First-principles data

Calculations on Cu8 Y1 (R3̄m) with r²SCAN yield a rigidity modulus of 47 GPa and a tensile modulus of 126 GPa.

With r²SCAN+rVV10, we obtain for Li2Ca2Sn2Te5 (P-3m1) a rigidity modulus of 25 GPa and a tensile modulus of 62 GPa.

With GGA-PBEsol, we obtain for Th2O2S (P-3m1) a rigidity modulus of 69 GPa and a tensile modulus of 181 GPa.

With r²SCAN+rVV10, we obtain for Ag7 Ga1 Mn1 Se8 Sn3 Te4 (P1) a rigidity modulus of 12 GPa and a tensile modulus of 32 GPa.

Calculations on La2 O6 Te1 (P2₁2₁2₁) with r²SCAN yield a rigidity modulus of 48 GPa and a tensile modulus of 126 GPa.

With r²SCAN, we obtain for Al3 H1 O5 (Cc) a rigidity modulus of 151 GPa and a tensile modulus of 367 GPa.

Calculations on Hf9 Si10 V11 (Pmm2) with r²SCAN yield a rigidity modulus of 71 GPa and a tensile modulus of 188 GPa.

With r²SCAN, we obtain for Sc3Zr7W2N12 (C2/m) a rigidity modulus of 155 GPa and a tensile modulus of 389 GPa.

With r²SCAN, we obtain for Bi12ZrO20 (I23) a rigidity modulus of 32 GPa and a tensile modulus of 82 GPa.

With r²SCAN+rVV10, we obtain for RbCaAs (P4/nmm) a rigidity modulus of 12 GPa and a tensile modulus of 31 GPa.

Calculations on Al20 Ga6 Na2 Ni1 O41 (C2/m) with r²SCAN yield a rigidity modulus of 96 GPa and a tensile modulus of 244 GPa.

With r²SCAN+rVV10, we obtain for Fe1 Gd1 Sc30 Se32 Te16 (Pmm2) a rigidity modulus of 31 GPa and a tensile modulus of 77 GPa.

With r²SCAN, we obtain for Ba1 K1 O6 Sc1 W1 (P4/nmm) a rigidity modulus of 96 GPa and a tensile modulus of 240 GPa.

With r²SCAN+rVV10, we obtain for Ba4P2S (Cc) a rigidity modulus of 22 GPa and a tensile modulus of 54 GPa.

With r²SCAN+rVV10, we obtain for F4 K1 Tl3 (P4/nmm) a rigidity modulus of 6 GPa and a tensile modulus of 16 GPa.

With r²SCAN+U, we obtain for CuMg4O5 (C2/m) a rigidity modulus of 111 GPa and a tensile modulus of 273 GPa.

With r²SCAN, we obtain for Ge1 Rh2 Sb1 (Pmc2₁) a rigidity modulus of 76 GPa and a tensile modulus of 195 GPa.

Calculations on As2 Co1 Mn1 (P6̄m2) with r²SCAN yield a rigidity modulus of 55 GPa and a tensile modulus of 141 GPa.

With r²SCAN, we obtain for Co1 Fe2 Te3 Tl1 (P2₁/m) a rigidity modulus of 14 GPa and a tensile modulus of 36 GPa.

Calculations on Pa3 Si1 (I4/mmm) with r²SCAN yield a rigidity modulus of 68 GPa and a tensile modulus of 170 GPa.

With r²SCAN, we obtain for Sc3Ti4WN8 (I4/mmm) a rigidity modulus of 185 GPa and a tensile modulus of 454 GPa.

Calculations on IrVO4 (Cmmm) with r²SCAN yield a rigidity modulus of 109 GPa and a tensile modulus of 288 GPa.

With r²SCAN, we obtain for Cu1 Ni1 Zn2 (Pmmn) a rigidity modulus of 48 GPa and a tensile modulus of 129 GPa.

Calculations on La1 O6 Sr2 Ta1 (Pc) with r²SCAN yield a rigidity modulus of 55 GPa and a tensile modulus of 145 GPa.

Calculations on In1 S4 Sc2 (Fd3̄m) with r²SCAN yield a rigidity modulus of 21 GPa and a tensile modulus of 57 GPa.

Calculations on Al1 Ni2 Si3 (Pn3̄m) with r²SCAN yield a rigidity modulus of 86 GPa and a tensile modulus of 220 GPa.

With r²SCAN+rVV10, we obtain for Zr2CI2 (P-3m1) a rigidity modulus of 34 GPa and a tensile modulus of 85 GPa.

Calculations on Ge2 Ir1 O6 (Cmmm) with r²SCAN yield a rigidity modulus of 128 GPa and a tensile modulus of 331 GPa.

Calculations on Ba1 Cu1 S3 Tm1 (Cmcm) with r²SCAN yield a rigidity modulus of 34 GPa and a tensile modulus of 87 GPa.

Calculations on Au11 Bi6 Re1 Sb12 Te6 (P3) with r²SCAN yield a rigidity modulus of 23 GPa and a tensile modulus of 63 GPa.

With r²SCAN, we obtain for Fe2Pd3 (R-3m) a rigidity modulus of 62 GPa and a tensile modulus of 166 GPa.

Calculations on Pd4SbTe6I (P3m1) with r²SCAN+rVV10 yield a rigidity modulus of 23 GPa and a tensile modulus of 58 GPa.